{"compound": "Al-substituting Zn at the [001] symmetric tilt Σ5 (310) grain boundary in CsCl-type RhAl", "system": "solute at the most compressed Al site of the GB, 1 atom per 0.84 nm²", "method": "r2SCAN", "remark": "not checked against measurements", "solute binding energy relative to a substitutional site in bulk RhAl, negative if bound [eV]": 0.39}